Simulation summary

At the binary-encounter-Bethe (BEB) theory on G0W0 levels//ωB97X-D3(BJ) level, gaseous WOBr3 (name: tribromooxotungsten) (remark: not checked against measurements) shows a peak total electron-impact ionisation cross-section of 18.5 Å² and an electron energy at the ionization cross section maximum of 67 eV.
According to binary-encounter-Bethe (BEB) theory on Hartree-Fock orbitals with an ωB97M-V threshold, gaseous InMe3(thf) (name: trimethyl(tetrahydrofuran)indium) (remark: this method missed its lab check) has a peak total electron-impact ionisation cross-section of 24.6 Å².